CsLiZrF6 (P312)
functional: LDA
directional harmonic mean hole mass ⟨1/m$_h$*⟩⁻¹: 1.956 m_0